Computed values

compound; symmetry; case; method; remark; result
low-density a-InGaZnO4 (ρ = 5.24 g/cm³); -; "Ga atom (bonded to 4 O; 3.77 Å from the defect) at an O vacancy holding one H (charge -1; as H on metal; the missing O was bonded to 2 Ga and 1 Zn; nearest metals Ga at 1.4 Å, Ga at 1.4 Å, Zn at 1.9 Å, Ga at 3.8 Å and In at 3.8 Å)"; r2SCAN meta-GGA; "not checked against measurements; a learned potential made the glass; metals trap two of the electrons, and in HSE06 such forms are almost never as stable as charge +1; without the cell's charged background, about 0.2 eV higher per unit of positive charge; with the core hole its sign may differ"; "Ga 1s binding energy shift in the initial-state approximation, relative to the Ga mean in the pristine film -0.19 eV; initial-state contribution to the Ga 1s binding energy shift, referenced to the same atom with no defect present -0.12 eV"
clean Cu(111); -; "reaction HfCp(NMe2)3 → C11H22HfN3* + H* (by C-H scission; HfCp(NMe2)3 = (cyclopentadienyl)tris(dimethylamido)hafnium) at a full inhibitor layer of iodoethane (bound by EtI → C2H5* + I*; 2.7 per nm²), supercell area of 1.48 nm²"; r2SCAN+rVV10; "not checked against measurements; a product has no bond to the surface, and might desorb; the inhibitors move aside, over an unknown barrier"; ΔEr for forming the adsorbed products from the non-interacting reactants -0.05 eV
aqueous cleavage of the Si-Si bond of SiH-Si across the dimer of a nine-atom cage cut from Si(100) and capped with H (a cluster model of silicon) by F⁻; -; 3 additional explicit H₂O, etchant at 1 mol L⁻¹, associative reaction path; LC-ωPBE-D3(BJ)/SMD//B3LYP-D4; this method missed its lab check; "Gibbs free energy barrier at 25 °C (largest rise from the reactants or any preceding minimum) 102.4 kJ/mol; lg(k/s⁻¹) per bond from Eyring theory at 25 °C and c(etchant) = 1 mol/L -5.1"
gaseous Se(NH2)(OiPr); -; name: amido(isopropoxo)selenium; ωB97M-V without VV10//ωB97X-D3(BJ); not checked against measurements; isotropic static electronic polarizability 12.1 Å^3
gas-phase dissociative electron attachment e⁻ + tBuOH → CH3C(CH2)(CH3)OH⁻ + H; -; parent molecule: tert-butanol; CCSD(T)//ωB97X-D3(BJ); not checked against measurements; 0 K thermochemical limit for the reaction 3.69 eV
reaction Ru(Me-amd)2* + O* → Ru(CH3NC(CH3)NCH2)(Me-amd)* + OH* on Ru(0001); -; Me-amd: N,N'-dimethylacetamidinate; optB88-vdW//rev-vdW-DF2; the same calculation in rev-vdW-DF2 missed its lab check; activation barrier with respect to the separately adsorbed reactants 1.55 eV
missing O atom with F added, near the boundary of amorphous SiO2 on amorphous InGaZnO4 (model 2); -; 1.3 Å into the a-InGaZnO4 from interface 2; HSE06 hybrid DFT; "one site in one model; a lower structure may be missing; not checked against measurements"; "F binding energy relative to interstitial F 7.0 Å into a-InGaZnO4, positive if bound, EF at the VBM of a-InGaZnO4 -1.28 eV; energy to release F to an interstitial site 7.0 Å into amorphous InGaZnO4, Fermi level at mid-gap of amorphous InGaZnO4 1.80 eV; F dissociation energy to interstitial F 7.0 Å into a-InGaZnO4, EF at the CBM of a-InGaZnO4 1.80 eV"
hydroxylated tetragonal SrTiO3(001), SrO-ended, with 3.3 OH that bridge two Sr and 3.3 lattice OH per nm²; -; "surface O atom (bonded to 2 Ti and 4 Sr; 3.3 Å below the surface's top heavy atom; one of 12 alike)"; r2SCAN ΔSCF on r2SCAN+rVV10 geometries; "its lab check passed, but had no case like this; the real surface's full reconstruction is left out; the surface is metastable, as it has a lower form"; "binding energy Eb of the oxygen 1s level with respect to the vacuum level on a scale anchored to one measured peak 532.76 eV; ΔBE(O 1s) vs. the substrate peak 0.28 eV; O 1s initial-state shift vs. the substrate line 0.16 eV; ΔBE_final(O 1s) vs. substrate peak 0.12 eV"
one added water molecule (whole or as two hydroxyls) in amorphous In-Ga oxide (In:Ga = 2:1); -; at a site beside a void where it rests at charge 0 as two hydroxyls, with O bonded to Ga at 1.86 Å, In at 2.16 Å, and O bonded to Ga at 1.87 Å, In at 2.17 Å; DD-PBE0; "a learned potential made the glass; not checked against measurements, and a related check on crystals missed; one site in one model"; E_2OH − E_molecule -0.76 eV
the reaction SiBr2CH3* → CH3* + SiBr2* on Si-terminated tetragonal MoSi2(112); -; -; harmonic transition-state theory on RPBE//rev-vdW-DF2; -; "log10 of the forward rate coefficient in s⁻¹ at 200 °C -6.8; log10 of the forward rate coefficient in s⁻¹ at 300 °C -3.4; log10 of the forward rate coefficient in s⁻¹ at 400 °C -1.0; log10 of the backward rate constant in site⁻¹ s⁻¹ at 300 °C and unit coverages -3.6"
aqueous cleavage of the Si-As bond of Si(OH)3-AsH2 (a cluster model of arsenic-doped silicon) by OH⁻; -; 3 additional explicit H₂O, etchant at 1 mol L⁻¹, associative reaction path; PBE0-D3(BJ)/SMD//B3LYP-D4; "this method missed its lab check; the change with temperature is unreliable"; lg(k/s⁻¹) per bond from Eyring theory at 80 °C and c(etchant) = 1 mol/L 3.5
WOF4 on tetragonal WSi2(112) with Si termination; -; -; detailed balance with unit sticking on rev-vdW-DF2; this method missed its lab check on binding energies; "log10 of the thermal desorption rate constant k_des in s⁻¹ at 200 °C 10.9; log10 of the thermal desorption rate constant k_des in s⁻¹ at 300 °C 11.7; log10 of the thermal desorption rate constant k_des in s⁻¹ at 400 °C 12.3"
clean Ir(111); -; "C atom (bonded to H and 2 C, and to Ir of the surface; C-C 1.44 to 1.45 Å, C-surface Ir 2.34 Å) of intact adsorbed CoCp2, surface coverage 0.98 nm⁻²"; r2SCAN ΔSCF on r2SCAN+rVV10 geometries; "its lab check passed, but had no case like this; partly dissociated, with a bond stretched by over 18%"; Fermi-referenced C 1s XPS binding energy calibrated to a single measured peak 284.24 eV
amorphous Ta2O5 with 4.7 OH/nm²; -; "reaction MoCl5 → MoCl4* + Cl* at a full inhibitor layer of aniline (bound by aniline + OH* → C6H6N* + H2O; 3.9 per nm²), less one molecule per cell,, 1.27 nm² supercell, gas pressure 10 Pa"; transition-state theory on optB88-vdW//r2SCAN+rVV10; "not checked against measurements; a product has no bond to the surface, and might desorb; an unconfirmed saddle; one patch of a glass that a learned potential made; the adsorbed precursor is ionized, so this holds only at about one per cell; the product can fall back, so it assumes a further step that takes 1 s; the slab has a lower form; with estimated vibrations"; "log10 of the net rate per site in s⁻¹ at 250 °C, ignoring competing reactions -5.0; log10 of the net rate per site in s⁻¹ at 400 °C, ignoring competing reactions -6.8; log10 of the net rate per site in s⁻¹ at 550 °C, ignoring competing reactions -7.9"
the reaction TaHCp2* → TaCp2* + H* on Si-terminated TaSi2(10-12); -; -; rev-vdW-DF2; "the barrier may be too low, as DFT didn't follow the whole path; the barrier may be far too high, as the path may not begin at the reactant's lowest pose"; "Ta-H bond length in the transition state (breaking bond) 2.82 Å; magnitude of the imaginary frequency at the transition state in the rigid-slab approximation 438 cm-1; net Bader charge on the adsorbate in the activated complex -1.24 e; change in forward activation energy on including zero-point energy -0.13 eV"
alpha-Al2O3; R-3c; O vacancy (V_O), charge -1, spin 1/2, about C1 symmetry, nucleus: Al with 5 O at 1.83 to 2.05 Å, 3.61 Å from the atom with the most spin; HSE06 hybrid DFT; this charge is never the stable one; "e²qQ/h of ²⁷Al -9.19 MHz; electric field gradient asymmetry parameter 0.45; site spin magnetisation (Voronoi-cell integration) 0.210 electrons; Ns↑ − Ns↓ in the atom's PAW sphere 0.055 electrons; atomic p spin population ρp (PAW sphere) 0.051 electrons; integrated d spin density inside the atomic PAW sphere 0.015 electrons"